DFT results

crystal & space group & system & theory & remark & substitution energy [eV] \\
\hline
rhombohedral Ga4HgSb4Se & R3m & Al substituting for Ga (site 4 of 4), 1 in every 16 substituted & PET-OMAD-S+D3(BJ) (machine-learned potential) & - & 0.10 \\
monoclinic HfS8TaZr2 & C2/m & Bi substituting for S (site 3 of 4), 1 in every 16 substituted & HSE06+D3(BJ) & - & 3.46 \\
tetragonal La3ScZn4 & P4/mmm & Zr substituting for Sc, 1 in every 4 substituted & PET-OMAD-S (machine-learned potential) & - & 0.31 \\
hexagonal Cu2SnZr & P63/mmc & Sc substituting for Zr, 1 in every 8 substituted & PBEsol & - & -0.61 \\
orthorhombic CrO4W & Cmmm & Bi substituting for W, 1 in every 4 substituted & PBEsol & not the ground state & 3.36 \\
L12 Rh3Ta & Pm-3m & Sr substituting for Ta, 1 in every 8 substituted & HSE06 & doubtful & 3.55 \\
A-site-ordered perovskite Cu3Fe4O12Sr & - & Mn substituting for Cu, 1 in every 6 substituted & r²SCAN & doubtful & -3.43 \\
tetragonal As2GeLa4 & I-42d & P substituting for As, 1 in every 8 substituted & SevenNet-l3i5 (machine-learned potential) & - & -0.01 \\
monoclinic ordered In0.125Ga0.5Al0.375As & Pm & Sn substituting for Al (site 1 of 3), 1 in every 6 substituted & PET-OMAD-S (machine-learned potential) & - & 0.94 \\
tetragonal Ag2S4SnZn & I-42m & Mn substituting for Ag, 1 in every 8 substituted & r²SCAN & - & -0.84 \\
Ni2ZrGe2 & P4/nmm & Al substituting for Ge (5-fold site), 1 in 16 & rev-vdW-DF2 & doubtful: it includes the strain energy of another functional's geometry & 0.25 \\
Cu2I3 & Cc & Hg substituting for Cu (site 2 of 2), 1 in 12 & MACE-MPA-0 (machine-learned potential) & - & -0.36 \\
triclinic K2PbSeTe & P-1 & Ge substituting for Pb, 1 in every 6 substituted & LDA & doubtful: it includes the strain energy of another functional's geometry & 0.20 \\
CaTi2O4-type Al2MgO4 & - & Na substituting for Al, 1 in every 12 substituted & HSE06 & doubtful: it includes the strain energy of another functional's geometry & 9.21 \\
rhombohedral As4Ga6InP3 & R3m & Ge substituting for Ga (site 1 of 6), 1 in every 18 substituted & BEEF-vdW & doubtful: it includes the strain energy of another functional's geometry & 1.40 \\
Nb3B4 & C2/m & In substituting for Nb (7-fold site), 1 in 15 & PET-OMAD-S (machine-learned potential) & - & 4.00 \\
tetragonal Ag2PtY & I4/mmm & In substituting for Ag, 1 in every 18 substituted & BEEF-vdW & doubtful: it includes the strain energy of another functional's geometry & 0.12 \\
hexagonal Ir3LaPt2 & P6/mmm & Ba substituting for La, 1 in every 6 substituted & PBEsol & doubtful & 2.23 \\
monoclinic La4PtS2Se & P2/m & P substituting for Se, 1 in every 4 substituted & r²SCAN+SOC & doubtful: it includes the strain energy of another functional's geometry & 0.88 \\
hexagonal CN5Nb6 & P-6m2 & Bi substituting for Nb (site 1 of 3), 1 in every 24 substituted & HSE06 & doubtful: it includes the strain energy of another functional's geometry & 6.96 \\
trigonal ordered Mg0.375Zn0.625S0.875Se0.125 & P3m1 & Cd substituting for Zn (site 5 of 5), 1 in every 15 substituted & PBEsol & - & 0.35 \\
tetragonal Ga2Se5 & I4/m & Sn substituting for Ga, 1 in every 8 substituted & MACE-MPA-0 (machine-learned potential) & - & 0.49 \\
B1 InN & - & Ag substituting for In, 1 in every 16 substituted & PET-OMat-S (machine-learned potential) & - & 2.69 \\
double perovskite La2MgO6Zr & - & Sc substituting for Zr, 1 in every 4 substituted & r²SCAN+D3(BJ)-ATM & - & 2.67 \\
triclinic BiSb3Se4Te2 & P1 & P substituting for Sb (site 2 of 3), 1 in every 9 substituted & r²SCAN+D3(BJ) & - & 0.80 \\
tetragonal AuSe4Y5 & I4/m & Zr substituting for Y (next to 2 Au and 4 Se), 1 in every 20 substituted & PBEsol & - & 1.04 \\
monoclinic ordered Mg0.125Cd0.5Zn0.375S & Pm & In substituting for Cd (site 3 of 4), 1 in every 8 substituted & r²SCAN+D3(BJ)+SOC & doubtful: it includes the strain energy of another functional's geometry & 1.11 \\
CaSO4 & I41/a & In substituting for Ca, 1 in 8 & PET-OMat-S+D3(BJ) (machine-learned potential) & - & 5.83 \\
ZnV2O4 & I41/amd & Mg substituting for V, 1 in 8 & LDA & doubtful: it includes the strain energy of another functional's geometry & -1.44 \\
trigonal N3Ti2Zr & P-3m1 & O substituting for N (site 4 of 4), 1 in every 24 substituted & r²SCAN+D3(BJ) & doubtful: it includes the strain energy of another functional's geometry & -1.51 \\
Ruddlesden–Popper O7Sr3Ti2 & I4/mmm & Sb substituting for Ti, 1 in every 8 substituted & r²SCAN+D3(BJ)-ATM & - & 6.54 \\
tetragonal Cs2F6RbTi & I4/m & O substituting for F (6-fold site), 1 in every 18 substituted & r²SCAN & doubtful: the run may have ended in a false, metastable or unconverged electronic or spin state & 0.26 \\